Calculated properties

## wurtzite AlN (space group P63mc), Ge on Al's site next to a vacancy of N, charge -2
DFT-r2SCAN results
remark: such values missed their lab check
defect-induced change in the 1s binding energy of one nitrogen atom 2.0 Å from the center of the defect (initial-state model, relative to the perfect crystal): -0.94 eV
defect-induced change in the 1s binding energy of one nitrogen atom 2.3 Å from the center of the defect (initial-state model, relative to the perfect crystal): -1.94 eV
defect-induced change in the 1s binding energy of one nitrogen atom 2.6 Å from the center of the defect (initial-state model, relative to the perfect crystal): -2.08 eV
defect-induced change in the 1s binding energy of one nitrogen atom 3.1 Å from the center of the defect (initial-state model, relative to the perfect crystal): -1.21 eV